According to PET-MAD-S 1.6 (machine-learned potential), ordered Sn0.375Si0.25Ge0.375 (Cm) has a bulk modulus of 54 GPa.
According to PBE, BaAu2PbO4 (C2/m) has a bulk modulus of 60 GPa.
According to PET-OMat-S (machine-learned potential), Fe4Ni (Fmmm) has a bulk modulus of 151 GPa. When Fe0.8Ni0.2 (alloy, ε (hcp), P63/mmc) is measured, the bulk modulus is 171.8 GPa (high-pressure phase, extrapolated to zero pressure, diamond-anvil XRD).
According to MACE-MPA-0 (machine-learned potential), WHf3O8 (C222) has a bulk modulus of 159 GPa.
According to PET-OMat-S (machine-learned potential), Li3MgAg4 (Im-3m) has a bulk modulus of 46 GPa.
According to PBE+D4, Cd2SeS (P-4m2) has a bulk modulus of 53 GPa.
At the Stillinger-Weber (force field) level, Hg4ZnSeTe4 (R3m) shows a bulk modulus of 46 GPa.
According to PBEsol, ZrMoIr2Si2 (Pmc21) has a bulk modulus of 250 GPa.
According to PET-OMat-S (machine-learned potential), CuAu-ordered In0.5Ga0.5Sb (P-4m2) has a bulk modulus of 39 GPa.
At the PET-MAD-S 1.6 (machine-learned potential) level, Ta2NbGe6 (C222) shows a bulk modulus of 140 GPa.
At the PBEsol level, AlInB2O6 (R-3) shows a bulk modulus of 191 GPa.
According to PET-MAD-S 1.6 (machine-learned potential), WMoC (P21/c) has a bulk modulus of 296 GPa.